First-principles data

When the (110) surface of Co2La6N (space group C2/m) (slab thickness = 11.2 Å) is calculated with PBEsol, the vacuum work function is 2.55 eV.
We ran r2SCAN on a neutral vacant indium site (site 3 of 5) in a sheet of GaIn5TeSe5 (36 atoms per supercell) (remark: doubtful) and found that its vacuum work function is 5.72 eV.
We ran r2SCAN on Te (space group Pm-3m) and found that its a-axis length is 3.190 Å.
When iridium on the titanium site in tetragonal TiSrO3 (substitution level 1/8) is calculated with r2SCAN+D3(BJ)-ATM, the substitutional energy is 8.05 eV.
When the (11-20) surface of LaPdP (space group P63/mmc) (8.5 Å film) is calculated with SG4, the electron affinity is 3.08 eV.
We ran PBEsol on the (110) surface of Al5Pd4Co (space group P4/mmm) (slab thickness = 6.3 Å) and found that its electronic DOS in a window of about ±0.2 eV centered on the Fermi energy is 0.455 states/eV per atom, its spin polarisation near the Fermi level is -7.79 % and its maximum spin magnetic moment on a single atom is 0.267 μB.
When iron on the niobium site in NbS (space group P-6m2) (with 5.56% iron) is calculated with PBEsol+DMFT, the maximum dynamically screened moment of a d shell in the paramagnetic state is 0.454 μB and the largest equal-time local magnetic moment of any d shell is 1.785 μB.
When a neutral Sc vacancy (site 2 of 3) in Sc5AsSe4 (space group Immm) (30-atom cell, from the pure elements) is calculated with HSE06 (remark: doubtful: it includes the strain energy of another functional's geometry), the ΔEf is 0.04 eV.
We ran rev-vdW-DF2 on Zn7HgSeTe7 (space group Pm) and found that its calculated widest band gap in the vicinity of the Fermi level is 0.418 eV and its calculated HOMO-LUMO energy gap ΔEHL is 0.418 eV.
We ran PBEsol on Zn substituting for Cu in Au5CuBi (space group P4/mmm) (1 in 4) and found that its substitutional energy is -0.46 eV.
We ran r2SCAN on fluorine on the sulfur site (next to 6 Hf) in ZrHfCS (space group P-6m2) (substitution level 1/8) and found that its a-axis length is 3.395 Å, its c is 12.09 Å, its average distance from the impurity site to the 6 nearest atoms is 2.687 Å and its ΔV_atom/V_atom is -0.742 %.
We ran r2SCAN+D3(BJ) on arsenic on the sulfur site (site 2 of 6) in W2S3Te (space group P3m1) (substitution level 1/18) and found that its calculated HOMO-LUMO energy gap ΔEHL is 0.000 eV.
We ran r2SCAN+rVV10 on Sn3S5Se (space group Cm) (remark: doubtful: it includes the strain energy of another functional's geometry) and found that its formation energy from the elements is -0.57 eV atom⁻¹.
When a (110) film of Ti2ZnGe3 (about 8 Å thick (on the ordered crystal's own axes)) is calculated with PBEsol, the a-axis length is 5.163 Å, the length of lattice vector b is 13.81 Å, the average nearest-neighbour interatomic distance is 2.552 Å and the thickness t measured between outermost atomic centres is 6.960 Å.
We ran PET-OMat-S (machine-learned potential) on Hg2CdZn3S6 (space group P1) and found that its shear sound speed (polycrystalline) is 2.057 km/s and its elastic-constant Debye temperature TD is 240.7 K.
When indium on the thallium site in Tl2AgPdCl6 (space group I4/m) (substitution level 1/6) is calculated with PET-OMat-S (machine-learned potential), the substitutional energy is 0.48 eV.